Simulation summary

r²SCAN predicts that Ta13ZnC14 (space group R-3) has a formation energy from the elements of -0.56 eV/atom.

r²SCAN predicts that half-Heusler HfCoAs has a modulus of rigidity (G) of 93 GPa and a Young modulus of 236 GPa.

r²SCAN gives PbBO3(0001) surface (space group R-3) a specific surface energy of 0.43 J m⁻².

r²SCAN predicts that Ti2Sn2N (space group P-3m1) has a magnetic moment of 0.00 μB per atom.

HSE06 gives BaTi2O5 (space group C2) a formation energy from the elements of -3.24 eV/atom.

r²SCAN gives Na2La2Mn2AlO10 (space group I4mm) a formation energy from the elements of -2.61 eV/atom.

r²SCAN predicts that TlTaF6 (space group R-3) has a modulus of rigidity (G) of 9 GPa and a Young modulus of 24 GPa.

r²SCAN predicts that NaAlO2 (space group Cm) has a formation energy from the elements of -2.77 eV/atom. As measured, NaAlO2 (Pna21) has a formation enthalpy of -273 kcal/mol (298 K).

r²SCAN gives ScBO3(010) surface (space group C2/c) an E_vac − E_VBM of 7.00 eV.

r²SCAN gives CrAu4Al (space group Pmmm) a modulus of rigidity (G) of 22 GPa and a Young modulus of 62 GPa.

r²SCAN gives the (150) surface of AcAl3 (space group Cmcm) a specific surface energy of 0.99 J m⁻².

G0W0 from r²SCAN (with r²SCAN's spin-orbit coupling added) gives AsO2 (space group C2/c) a smallest direct bandgap in single-shot GW (G₀W₀) with spin–orbit effects of 4.31 eV and a calculated offset of the smallest direct gap above the band gap in G0W0 with SOC of 0.09 eV.

HSE06 predicts that TlAuS2 (space group Imma) has a calculated energy gap of 0.64 eV.

r²SCAN predicts that monazite-type BiAsO4(110) surface has an E_vac − E_VBM of 7.58 eV.

r²SCAN gives the (10-1) surface of PtGe2O6 (space group P21/c) a specific surface energy of 1.50 J m⁻².

r²SCAN+rVV10 gives HgFe2O4 (space group Fd-3m) a D_calc of 7.45 g/cm^3, an energy relative to competing phases of 96 meV per atom and an energy of cohesion of 4.41 eV/atom.

r²SCAN+U gives Ho5Mn2O12 (space group C2/m) a modulus of rigidity (G) of 80 GPa and a Young modulus of 208 GPa.

r²SCAN+rVV10 gives CsNb16Si4Te8Se8 (space group P4/m) a K0 of 31 GPa.

r²SCAN predicts that the (100) face of Rh2O3(II) has a specific surface energy of 1.57 J m⁻².

r²SCAN+U predicts that TiVO4 (space group C2/m) has a K0 of 193 GPa.

r²SCAN, without spin-orbit coupling, over all directions predicts that BiGaO3 (space group Cmc21) has a me* of 1.02 m0.

the study of adsorption in HSE06 (starting from r²SCAN's structures) predicts that PdIn3(101) surface (space group Pnma) has a DFT-HSE06 adsorption energy of atomic hydrogen of 0.19 eV, a CO adsorption energy (HSE06) of -0.54 eV and a difference in adsorption energy (H minus CO) at the HSE06 level of 0.73 eV.

LDA gives Sc5Pd4Pt5ZnSn4 (space group I-4) a magnetic moment of 0.00 μB per atom.

r²SCAN+rVV10 predicts that Ac5Ge3 (space group P63/mcm) (remark: the magnetic order is undecided) has a magnetic moment of 0.08 μB per atom.

r²SCAN gives Ti2Au2BN(0001) surface (space group P-3m1) a work function φ of 4.82 eV.

r²SCAN+rVV10 predicts that CsNi8Cu12Te4 (space group P4/mmm) has an area-averaged γ of the equilibrium crystal shape (ECS) of 0.63 J m⁻², a surface area fraction of the dominant form on the equilibrium crystal shape of 65 %, a Wulff shape flatness of 3.61, an elongation of the equilibrium crystal shape of 1, an equilibrium morphology sphericity of 0.70 and an E_f of a 5 nm nanoparticle of 0.017 eV/atom.

r²SCAN gives Ta2NiRhBe2(010) surface (space group Cmcm) (spin-restricted) a specific surface energy of 2.44 J m⁻².

r²SCAN gives ordered In0.25Ga0.25Al0.5N (space group I-42m) a formation energy from the elements of -0.95 eV/atom.

r²SCAN+rVV10 predicts that Mg3Zn12GeF32 (space group C2) has a calculated energy gap of 3.57 eV.

r²SCAN+rVV10 predicts that MgIn4As4Te (space group P-3m1) has a calculated energy gap of 0.00 eV.

r²SCAN gives CdSc2Ga4TiO12 (space group P-1) a K0 of 152 GPa.

r²SCANh predicts that SmY3Ti4O14 (space group R-3m) (remark: 4f levels left out) has a calculated min. direct gap of 4.21 eV.